Computed values

Compound & Space group & System & Functional & d$_{NN}$(Be–N) at q = +1 [Å] & Magnitude of the Be displacement from its lattice site for defect charge +1 [Å] & d$_{NN}$(Be–N) at q = -1 [Å] & Magnitude of the Be displacement from its lattice site for defect charge -1 [Å] \\
\hline
YAl3N4 & Cm & Be on Y's site, an ordered alloy & DD-RSH-CAM & 1.75 & 0.36 & 1.78 & 0.08 \\